Computed values

Formula & Symmetry & System & Theory & Remark & Smallest-magnitude principal value of the ¹⁴N hyperfine tensor [MHz] & ¹⁴N HFC principal value Aii (second largest in magnitude) [MHz] & ¹⁴N hyperfine A-tensor eigenvalue with the largest absolute value [MHz] & Core spin-polarisation contribution to the ¹⁴N Fermi contact term [MHz] \\
\hline
alpha-Al2O3 & R-3c & F on O's site next to N on O's site, charge +1, spin 1/2, about C1 symmetry, nucleus: N with 4 Al at 1.88 to 2.10 Å, part of the defect and with the most spin & HSE & - & -18.2 & -18.3 & 96.9 & -37.5 \\
orthorhombic HfO2 & Pca21, #29 & N at the O position adjacent to Mg at the Hf position, charge +2, spin 1/2, on the O site with 3 Hf at a mean 2.10 Å, about C1 symmetry, nucleus: N with 2 O at 1.34 to 1.36 Å, 1 Mg at 2.29 Å and 1 Hf at 2.31 Å, part of the defect and with the most spin & HSE & the electron may be partly the host's own & -0.13 & -1.45 & 109 & -36.3 \\
AlN & - & Ir at the Al position, charge -1, spin 3/2, about C3v symmetry, nucleus: N with 3 Al at 1.84 Å and 1 Ir at 2.10 Å, 2.1 Å from the atom with the most spin & HSE & - & 2.24 & 2.24 & 4.20 & -1.82 \\
anatase (TiO2) & - & N at the O position adjacent to N at the O position, charge +1, spin 1/2, about Cs symmetry, nucleus: N with 1 N at 1.31 Å and 3 Ti at 2.05 to 2.23 Å, part of the defect and with the most spin & HSE & this charge is never the stable one & -6.97 & -8.54 & 48.6 & -19.2 \\
sinoite (Si2N2O) & - & Co at the Si position, charge -2, spin 3/2, about C1 symmetry, nucleus: N with 2 Si at 1.65 Å and 1 Co at 1.96 Å, 1.96 Å from the atom with the most spin, the lower in isotropic coupling's size of 2 such & HSE & - & 3.42 & 4.21 & 6.14 & -0.64 \\
h-BN & P63/mmc & Al on B's site next to Be on B's site, at the measured lattice, charge 0, spin 1/2, about C1 symmetry, nucleus: N with 1 B at 1.41 Å, 1 Be at 1.59 Å and 1 Al at 1.79 Å, with the most spin & HSE & - & -14.3 & -15.3 & 90.5 & -34.7 \\